Within PET-OMat-S+D3(BJ) (machine-learned potential), ScAs3Se4Te2 in Cm is found to have a B0 of 34 GPa. Ba2SnOS3 in Immm was studied in WC, where its conduction-band effective mass equals 0.29 m₀. TiZrCN in R3m was studied in v2-sregTM, where its density of states N(E) averaged over approximately EF ± 0.2 eV equals 0.305 states/eV per atom and its ⟨vF⟩ equals 6.539 10⁵ m/s. TlAlPo2 in I4/mcm was studied in DFT (r2SCAN), where its V/N equals 34 A^3/atom. MoSi3C4 in Pmm2 (Pmm2 site ordering) was studied in PBEsol+DMFT, where its largest screened d-shell local moment in the paramagnetic phase equals 0.394 μB, its instantaneous d-shell moment (maximum over sites) equals 1.800 μB and its quasiparticle mass enhancement 1/Z equals 1.311. CaCuFeGe2 in I-4m2 was studied in DFT (r2SCAN) (remark: not the ground state), where its density of states N(E) averaged over approximately EF ± 0.2 eV equals 0.544 states/eV per atom, its DOS spin polarization near EF equals -40.22 % and its highest spin moment of any atom equals 2.828 μB. Pb2ScO3F in P4/nmm was studied in hybrid DFT (HSE06), where its theoretical min. direct gap equals 3.142 eV. InSbTe3 in Cmc21 was studied in r2SCAN+D3(BJ), where its theoretical min. direct gap equals 0.936 eV.